First-principles data

* the reactant complex of the gas-phase oxidative addition Ir(C2H4)(acac) + NH3 → IrH(C2H4)(acac)(NH2), singlet; acac: acetylacetonate: ωB97X-D3(BJ) r(N–H) of the scissile bond 1.02 angstrom, MBO of the N–H bond that breaks in the reaction 0.95, Ir–N distance (bond formed in the reaction) 2.08 angstrom, Mayer bond order of the new Ir–N bond made by the reaction 0.60, Ir–H distance (bond formed in the reaction) 2.58 angstrom, Mayer bond order of the new Ir–H bond made by the reaction 0.00
* gaseous NHBr, name: bromohydridonitrogen: ωB97X-D3(BJ) nitrogen–hydrogen distance 1.028 angstrom, nitrogen–bromine distance 1.817 angstrom, bond angle ∠(Br–N–H) 103 degrees
* the transition state of the gas-phase oxidative addition RhCl(CO) + NH3 → RhH(NH2)Cl(CO), singlet path: ωB97X-D3(BJ) breaking N–H bond length 1.57 angstrom, MBO of the breaking N–H bond 0.32, interatomic distance R(Rh-N) of the incipient bond 2.01 angstrom, Mayer bond order of the developing rhodium–nitrogen bond 0.72, interatomic distance R(Rh-H) of the incipient bond 1.55 angstrom, Mayer bond order of the developing rhodium–hydrogen bond 0.63
* TS for gas-phase activation of NH3 by Ir(CH2CHCH2)(CO)3 via oxidative addition to form IrH(CH2CHCH2)(NH2)(CO)3, singlet path: ωB97X-D3(BJ) breaking N–H bond length 1.49 angstrom, MBO of the breaking N–H bond 0.43, interatomic distance R(Ir-N) of the incipient bond 2.15 angstrom, Mayer bond order of the developing iridium–nitrogen bond 0.50, interatomic distance R(Ir-H) of the incipient bond 1.65 angstrom, Mayer bond order of the developing iridium–hydrogen bond 0.52
* TS for gas-phase activation of NH3 by IrCl3 via oxidative addition to form IrH(NH2)Cl3, triplet path: ωB97X-D3(BJ) breaking N–H bond length 1.56 angstrom, MBO of the breaking N–H bond 0.29, interatomic distance R(Ir-N) of the incipient bond 1.95 angstrom, Mayer bond order of the developing iridium–nitrogen bond 0.91, interatomic distance R(Ir-H) of the incipient bond 1.60 angstrom, Mayer bond order of the developing iridium–hydrogen bond 0.69
* reactant complex of the gas-phase oxidative addition Rh(EtCp) + NH3 → RhH(EtCp)(NH2), triplet: ωB97X-D3(BJ) r(N–H) of the scissile bond 1.01 angstrom, MBO of the N–H bond that breaks in the reaction 0.98, Rh–N distance (bond formed in the reaction) 2.20 angstrom, Mayer bond order of the new Rh–N bond made by the reaction 0.34, Rh–H distance (bond formed in the reaction) 2.70 angstrom, Mayer bond order of the new Rh–H bond made by the reaction 0.00
* oxidative addition reaction MoI4 + NH3 → MoH(NH2)I4 in the gas phase: ωB97X-D3(BJ) N–H distance in the product (broken bond) 3.15 angstrom, MBO(N···H) for the cleaved bond in the product 0.00, d(Mo–N) of the new bond in the product 1.87 angstrom, Mayer bond order of the new Mo-N bond in the product 1.45, d(Mo–H) of the new bond in the product 1.67 angstrom, Mayer bond order of the new Mo-H bond in the product 0.68
* oxidative addition reaction IrCl3 + NH3 → IrH(NH2)Cl3 in the gas phase: ωB97X-D3(BJ) (remark: a ground state's spin is unsure) N–H distance in the product (broken bond) 2.66 angstrom, MBO(N···H) for the cleaved bond in the product 0.04, d(Ir–N) of the new bond in the product 1.80 angstrom, Mayer bond order of the new Ir-N bond in the product 1.45, d(Ir–H) of the new bond in the product 1.56 angstrom, Mayer bond order of the new Ir-H bond in the product 0.91
* prereaction complex for gas-phase formation of RuH(NH2)Cl4 from RuCl4 and NH3 by oxidative addition (OA), singlet: ωB97X-D3(BJ) r(N–H) of the scissile bond 1.02 angstrom, MBO of the N–H bond that breaks in the reaction 0.97, Ru–N distance (bond formed in the reaction) 2.16 angstrom, Mayer bond order of the new Ru–N bond made by the reaction 0.48, Ru–H distance (bond formed in the reaction) 2.69 angstrom, Mayer bond order of the new Ru–H bond made by the reaction 0.00
* transition state of the gas-phase oxidative addition Rh(acac) + NH3 → RhH(acac)(NH2), singlet path; acac: acetylacetonate: ωB97X-D3(BJ) breaking N–H bond length 1.59 angstrom, MBO of the breaking N–H bond 0.35, interatomic distance R(Rh-N) of the incipient bond 2.01 angstrom, Mayer bond order of the developing rhodium–nitrogen bond 0.69, interatomic distance R(Rh-H) of the incipient bond 1.54 angstrom, Mayer bond order of the developing rhodium–hydrogen bond 0.69
* transition state of the gas-phase oxidative addition RhCp + NH3 → RhH(NH2)Cp, triplet path: ωB97X-D3(BJ) breaking N–H bond length 1.56 angstrom, MBO of the breaking N–H bond 0.40, interatomic distance R(Rh-N) of the incipient bond 2.00 angstrom, Mayer bond order of the developing rhodium–nitrogen bond 0.66, interatomic distance R(Rh-H) of the incipient bond 1.60 angstrom, Mayer bond order of the developing rhodium–hydrogen bond 0.59
* reactant complex of the gas-phase oxidative addition Rh(C2H4)Cp + NH3 → RhH(C2H4)(NH2)Cp, singlet: ωB97X-D3(BJ) r(N–H) of the scissile bond 1.02 angstrom, MBO of the N–H bond that breaks in the reaction 0.97, Rh–N distance (bond formed in the reaction) 2.14 angstrom, Mayer bond order of the new Rh–N bond made by the reaction 0.39, Rh–H distance (bond formed in the reaction) 2.67 angstrom, Mayer bond order of the new Rh–H bond made by the reaction 0.00